First-principles data

formula & space group & system & method & remark & result \\
\hline
gas-phase reaction MoCl5(py) → MoCl5 + pyridine & - & py: pyridine & a collision-limit estimate on ωB97M(2)//PBE0-D3(BJ) & not checked against measurements & common logarithm of an upper bound on the high-pressure-limit rate constant in s⁻¹ at 200 °C 5.9; common logarithm of an upper bound on the high-pressure-limit rate constant in s⁻¹ at 300 °C 8.1; common logarithm of an upper bound on the high-pressure-limit rate constant in s⁻¹ at 400 °C 9.7 \\
intermediate minimum on the potential energy surface for the gas-phase ligand exchange NbF₅ + Al(CH₃)₃ → Nb(CH₃)F₄ + Al(CH₃)₂F & - & singlet state, old and new bonds both present & r2SCAN-D4//ωB97X-D3(BJ) & not checked against measurements & H_rel (298 K, separated reactants as zero) -105.7 kJ mol⁻¹ \\
hydroxylated monoclinic ZrO₂(1̄11) with 4.5 bridging OH nm⁻² & - & MoO2Cl2 adsorbed on a full inhibitor layer of (dimethylamino)trimethylsilane (bound by SiMe3(NMe2) + H* → SiC3H9* + C2H7N; 3.0 per nm²), less one molecule per cell,, 1.33 nm² periodic slab model & transition-state theory on ωB97M-V//r2SCAN+rVV10 & not checked against measurements; with estimated vibrations & activation energy of non-dissociative desorption at 400 °C (Arrhenius) 1.87 eV; log10 of the molecular desorption rate constant in s⁻¹ at 250 °C 0.6; log10 of the molecular desorption rate constant in s⁻¹ at 400 °C 4.6; log10 of the molecular desorption rate constant in s⁻¹ at 550 °C 7.2 \\
H₂SO₄-facilitated splitting of the Si–N linkage of Si(NHSiH₃)₃-NH₂ (a molecular model of silicon nitride) by water in aqueous media & - & 3 extra explicit H2O, [preassociated etchant] = 1 M, associative mechanism & ωB97M-V/SMD//B3LYP-D4 & this method missed its lab check; ωB97M-V's Si-N barriers are far below those from measured etch rates & gas-phase electronic component of the free-energy barrier at 25 °C 127.3 kJ mol⁻¹; implicit-solvent correction to the activation free energy at 25 °C -109.5 kJ mol⁻¹; vibrational zero-point term in the activation Gibbs energy at T = 25 °C 8.9 kJ mol⁻¹; thermal enthalpy contribution to the Gibbs free energy of activation at 25 °C -6.3 kJ mol⁻¹; ΔG‡ − ΔH‡ at 25 °C (entropic term, −TΔS‡) 14.4 kJ mol⁻¹ \\
cubic RhAl (rhodium aluminide) & Pm3̄m, no. 221 & aluminum interstitial, Al-Rh dumbbell on the Rh site, approximately along ⟨1-10⟩ & RPBE + dilute-defect thermodynamics with r2SCAN vibrations & not checked against measurements & log₁₀ of the thermal-equilibrium defect concentration per lattice site at 400 °C at exact stoichiometry -48.6; log10 c_eq (per lattice site) at 400 °C, Al-rich by 0.2 at.% -43.9; log10 c_eq (per lattice site) at 400 °C, Rh-rich by 0.2 at.% -53.3 \\
cubic Ta (elemental tantalum) & Im3̄m, no. 229 & hydrogen interstitial at a coherent twin boundary (CTB) lying on (112), laterally displaced from the ideal structure & PBEsol on r2SCAN geometries & not checked against measurements & segregation energy at the lowest-energy site in the fault (negative = bound) 0.030 eV; E_seg at the most stable site near the fault, negative for binding 0.039 eV \\
gas-phase dissociative electron attachment e⁻ + In(CH2SiMe3)Cl2 → InCl2 + CH2SiMe3⁻ & - & - & r2SCAN-D4//ωB97X-D3(BJ) & not checked against measurements & thermodynamic threshold (T = 0 K) 1.81 eV \\
OH-covered a-SiO₂ with 4.1 OH sites per nm² & - & reaction O-H* + SiH3Me → O-SiH2Me* + H2 (first ligand exchange), computational cell spanning 1.45 nm^2 & HSE06-D3(BJ)//r2SCAN+rVV10 & r2SCAN+rVV10 missed its lab check on barriers; one patch of a glass that a learned potential made & activation energy from the adsorbed state 1.65 eV; saddle-point energy relative to the reactant asymptote 1.06 eV; reverse barrier height measured from the adsorbed product state 2.17 eV; overall E_a (max. rise from any state to a later state, incl. desorption) 1.65 eV \\
β-Si₃N₄(0001) with 6.0 NH₂/nm² and 6.0 NH/nm² & - & band of the bend of NH bonded to Hf and Si (one mode per cell) at the reacting site after the step N-H* + HfCp(NMe2)3 → N-Hf(C5H5)(NMe2)2* + HNMe2, slab model with a cell area of 1.5 nm² & rev-vdW-DF2 & such values missed their lab check in r2SCAN+rVV10; the product may have lower forms & ω_harm 1097 cm^-1 \\
CH adsorbed on O-precovered Ir(111) with 5.8 O atoms per nm² & - & periodic surface cell of 1.03 square nanometres & rev-vdW-DF2 & - & adsorbate net charge from Bader charge analysis -0.28 e; work function shift upon adsorption -0.23 eV; highest harmonic wavenumber of the adsorbate 3011 cm^-1 \\
reaction Mo((CH3)3CN)2(N(CH3)2)(NH)* → Mo((CH3)3CN)2(N(CH3)2)N* + H* on Mo/N-terminated β-Mo2N(001) & - & - & r2SCAN+rVV10//rev-vdW-DF2 & the same calculation in rev-vdW-DF2 missed its lab check; the program warned about an electronic state & E_a from the adsorbed reactant 1.28 eV \\
breaking of the H–Si bond of surface-bound SiH, giving H* and Si*, on Rh(211) predosed to 20.6 Si per nm² & - & periodic surface cell of 1.07 square nanometres & rev-vdW-DF2 & not checked against measurements; the surface itself rearranges; the layer rearranges into a lower form than its reference; an adsorbed state may be short-lived; the layer has a lower arrangement that the search missed & Δ_rE for separately adsorbed species 0.21 eV \\
homogeneous gas-phase protolytic reaction between Al(C₂H₅)₃ and HI producing Al(C₂H₅)₂I and C₂H₆ & - & - & CCSD(T)//ωB97X-D3(BJ) & - & molar reaction enthalpy Δ_rH at T = 298 K -175.9 kJ mol⁻¹ \\
Ti(HF)NF* → TiNF* + HF* on N/Ti-terminated TiN(100) & - & - & harmonic transition-state theory on rev-vdW-DF2 & this method missed its lab check on barriers; freeing the products takes more than this barrier; a reactant or product has no intact minimum & log10 k_fwd (s⁻¹) at 200 °C 9.5; log10 k_fwd (s⁻¹) at 300 °C 10.1; log10 k_fwd (s⁻¹) at 400 °C 10.5 \\
homogeneous gas-phase protolytic reaction between B(CH₃)₃ and HCOOH producing B(CH₃)₂(OCHO) and CH₄ & - & - & PW6B95-D3(BJ)//ωB97X-D3(BJ) & the same calculation in ωB97M-V missed its lab check on activation energies & ΔH‡(298 K) relative to separated reactants on the singlet surface 34.9 kJ mol⁻¹ \\
bare Ru(0001) & - & reaction SiH3(NiPr2) → SiH2(NiPr2)* + H* (SiH3(NiPr2) = (diisopropylamino)silane) at a full inhibitor layer of (dimethylamino)trimethylsilane (bound by SiMe3(NMe2) → SiC5H14N* + ½ H2; 1.9 per nm²), less one molecule per cell,, 1.57 nm² cell, gas at 10 Pa & transition-state theory on r2SCAN+rVV10 & not checked against measurements; an upper limit; with estimated vibrations & log10 of the site-normalised net rate (s⁻¹) at 150 °C, parallel reactions not considered 4.3; log10 of the site-normalised net rate (s⁻¹) at 250 °C, parallel reactions not considered 4.3; log10 of the site-normalised net rate (s⁻¹) at 350 °C, parallel reactions not considered 4.3 \\
In-Ga-Zn oxide (amorphous, 2:3:1 metal atomic ratio) & - & Ga atom (bonded to 6 O; 3.35 Å from the defect) at interstitial H (charge -1; as H on metal; nearest metals In at 1.8 Å, In at 2.1 Å, Ga at 2.9 Å, In at 3.0 Å and Ga at 3.4 Å) & r²SCAN & not checked against measurements; a learned potential made the glass; usually not the lowest form at this charge; without the cell's charged background, about 0.2 eV higher per unit of positive charge; with the core hole its sign may differ & initial-state ΔBE(Ga 1s) vs. the Ga mean in the defect-free film -0.33 eV; initial-state Ga 1s core-level binding energy shift relative to the same atom in the defect-free structure -0.16 eV \\
In-Ga-Zn oxide (amorphous, 5:1:6 metal atomic ratio) & - & O atom (bonded to 1 In and 3 Zn; 3.45 Å from the defect) at an O vacancy (charge 0; the missing O was bonded to 2 In, 1 Ga and 1 Zn; nearest metals Ga at 1.6 Å, In at 1.8 Å, Zn at 2.3 Å, In at 2.7 Å and In at 3.5 Å) & HSE06 on r2SCAN geometries & such values missed their lab check; a learned potential made the glass & ¹⁷O QCC (C_Q) -1.20 MHz \\
GaN (gallium mononitride) & - & sodium substituting for gallium, total magnetic moment 2 μB for q = 0 and 1 μB for q = -1 & r²SCAN & such values missed their lab check & emission bandwidth at 0 K for electron capture by a center of charge 0 0.30 eV \\
an isolated pair of neutral Br and Ir atoms & - & lowest electronic state found, head-on collision, by centre-of-mass energy & scalar-relativistic ωB97M-V & not checked against measurements; lacks spin-orbit coupling, which matters here & internuclear separation at closest approach for E = 1 eV 1.814 angstrom; internuclear separation at closest approach for E = 3 eV 1.742 angstrom; internuclear separation at closest approach for E = 10 eV 1.599 angstrom; internuclear separation at closest approach for E = 30 eV 1.408 angstrom; internuclear separation at closest approach for E = 100 eV 1.162 angstrom \\
transformation of Cl₂ plus In(OH)₂(PH₂)(H₂O) into PH₂Cl plus InCl(OH)₂(H₂O) under aqueous conditions & - & un-ionized molecules at 1 M in pure water, without explicit solvation & ωB97M-V/SMD//B3LYP-D4 & checked against only a few measurements & ΔG of reaction (25 °C) -253.8 kJ mol⁻¹; electronic energy of reaction -252.9 kJ mol⁻¹ \\
gas-phase protolysis MnCp2 + N2H4 → Mn(NH2NH)Cp + CpH & - & - & ωB97M-V//ωB97X-D3(BJ) & this method missed its lab check on transition metals' reaction enthalpies; a ground state's spin is unsure & molar reaction enthalpy Δ_rH at T = 298 K 82.5 kJ mol⁻¹; Gibbs free energy change for the reaction at 100 °C and 1 bar 67.7 kJ mol⁻¹; Gibbs free energy change for the reaction at 200 °C and 1 bar 63.7 kJ mol⁻¹; Gibbs free energy change for the reaction at 300 °C and 1 bar 59.5 kJ mol⁻¹; Gibbs free energy change for the reaction at 400 °C and 1 bar 55.4 kJ mol⁻¹ \\
β-ZrF₄ (1̄11) surface & - & reaction Zr* + 4 F* + TMEDA(g) → Zr vacancy + ZrF4(TMEDA)(g) (TMEDA = tetramethylethylenediamine) at a top Zr atom (originally bonded to 6 F), in-plane supercell area: 1.80 nm2 & r2SCAN+rVV10 & not checked against measurements & overall reaction energy, normalised to the number of atoms removed 0.70 eV \\
borosilicate glass with an atomic ratio B:Si = 4:15 (modeled as Si₃₀B₈O₇₂) & - & reaction Si-O + H2O → Si-OH + H-O of one molecule with one Si-O bond, via the lowest-energy TS located among the bonds studied & rev-vdW-DF2 on r2SCAN+rVV10 geometries & barely checked against measurements; the glass is a bond-switching model; probably about 0.2 eV too low, to judge by coupled cluster on molecules & activation energy relative to the molecule's lowest-energy state next to the bond 0.50 eV \\